DFT results

non-crystalline InGaZnO4, Zn atom (neighbours O at 1.97, 2.06, 2.07, 2.15 and 2.30 Å; H at 2.00 Å; nearest metal Zn at 2.73 Å; 2.0 Å from the defect) at interstitial H (charge 0; as H on metal; nearest metals Zn at 1.7 Å, Zn at 2.0 Å, Ga at 2.7 Å, Zn at 2.9 Å and In at 3.2 Å) | HSE06 on r2SCAN geometries (remark: a learned potential made the glass; this form is never the stable one in HSE06) | net s spin on the atom (in its PAW sphere): -0.004 electrons | net p spin on the atom (in its PAW sphere): 0.002 electrons | net d spin on the atom (in its PAW sphere): 0.020 electrons
amorphous InZnO_x (In/Zn = 1/3), Zn atom (neighbours O at 1.95, 1.98, 2.01 and 2.34 Å; nearest metal Zn at 2.79 Å; 2.11 Å from the defect) at an O vacancy (charge +1; the missing O was bonded to 1 In and 3 Zn; nearest metals In at 1.9 Å, Zn at 2.0 Å, Zn at 2.1 Å, Zn at 2.3 Å and Zn at 3.4 Å) | r²SCAN (remark: a learned potential made the glass; it may ionize in a larger cell; this form is never the stable one in HSE06) | net s spin on the atom (in its PAW sphere): 0.009 electrons | net p spin on the atom (in its PAW sphere): 0.008 electrons | net d spin on the atom (in its PAW sphere): 0.004 electrons